[r2SCAN meta-GGA] Pt3Bi2Sb (space group No. 63): electrons per atom (filled shells, Pt 5d) = 9.1, band centre from the Fermi level (filled shells, Pt 5d) = -3.51 eV, electrons per atom (filled shells, Bi 6s) = 1.9, band centre from the Fermi level (filled shells, Bi 6s) = -11.09 eV, electrons per atom (filled shells, Bi 6p) = 3.0, band centre from the Fermi level (filled shells, Bi 6p) = -3.76 eV
[r2SCAN+rVV10] Na3YBi2Se6 (space group No. 12): electrons per atom (filled shells, Y 4d) = 1.7, electrons per atom (filled shells, Bi 6s) = 2.0, band centre from the valence band top (filled shells, Bi 6s) = -9.89 eV, electrons per atom (filled shells, Bi 6p) = 2.2, electrons per atom (filled shells, Se 4p) = 4.8, band centre from the valence band top (filled shells, Se 4p) = -1.84 eV
[r2SCAN meta-GGA] ZrRhIn5 (space group No. 123): electrons per atom (filled shells, In 5p) = 2.0, band centre from the Fermi level (filled shells, In 5p) = -3.82 eV
[r2SCAN+U+rVV10] Rb2InTiI6 (space group P-1): electrons per atom (filled shells, Rb 4p) = 6.0, band centre from the valence band top (filled shells, Rb 4p) = -10.92 eV, electrons per atom (filled shells, In 5s) = 1.9, band centre from the valence band top (filled shells, In 5s) = -2.87 eV, electrons per atom (filled shells, In 5p) = 1.1, electrons per atom (filled shells, Ti 3d) = 2.5
[r2SCAN meta-GGA] Y4RuAl (space group No. 15): electrons per atom (filled shells, Y 4d) = 2.0, band centre from the Fermi level (filled shells, Y 4d) = -1.58 eV, electrons per atom (filled shells, Ru 4d) = 7.5, band centre from the Fermi level (filled shells, Ru 4d) = -2.21 eV, electrons per atom (filled shells, Al 3p) = 2.5, band centre from the Fermi level (filled shells, Al 3p) = -1.55 eV
[r2SCAN+rVV10] PdGa2I6Br2 (space group No. 12): electrons per atom (filled shells, Pd 4d) = 9.1, band centre from the valence band top (filled shells, Pd 4d) = -1.78 eV, electrons per atom (filled shells, Ga 4s) = 1.1, band centre from the valence band top (filled shells, Ga 4s) = -6.91 eV, electrons per atom (filled shells, Ga 4p) = 1.7, electrons per atom (filled shells, I 5p) = 5.1
[r2SCAN meta-GGA] Ca3SbBO3 (space group No. 194): electrons per atom (filled shells, Sb 5s) = 1.7, band centre from the valence band top (filled shells, Sb 5s) = -7.74 eV, electrons per atom (filled shells, Sb 5p) = 5.0, band centre from the valence band top (filled shells, Sb 5p) = -0.76 eV, electrons per atom (filled shells, B 2p) = 1.0, band centre from the valence band top (filled shells, B 2p) = -6.10 eV
[r2SCAN meta-GGA] Zr5CuZn4 (space group P4/mmm): electrons per atom (filled shells, Zr 4d) = 3.5, band centre from the Fermi level (filled shells, Zr 4d) = -1.69 eV, electrons per atom (filled shells, Cu 3d) = 9.6, band centre from the Fermi level (filled shells, Cu 3d) = -3.16 eV, electrons per atom (filled shells, Zn 3d) = 9.9, band centre from the Fermi level (filled shells, Zn 3d) = -7.25 eV